When Si5O4Se6 [I-4] is calculated with PBEsol's bands and phonons, by Fröhlich's formula, the Fröhlich parameter max(αe, αh) is 2.1.